Calculated properties

| Crystal | System | Method | Remark | Apparent activation energy relative to the gas-phase reactant [eV] |
|---|---|---|---|---|
| conversion of adsorbed CH₃CH₂OH to adsorbed CH₂CH₂OH plus adsorbed hydrogen on Ir(111) covered beforehand by 1.9 hfac per nm² | 1.61 nm² cell, hfac: hexafluoroacetylacetonate | rev-vdW-DF2 | this method missed its lab check on clean surfaces' barriers; any barrier to entering the layer is left out | -0.41 |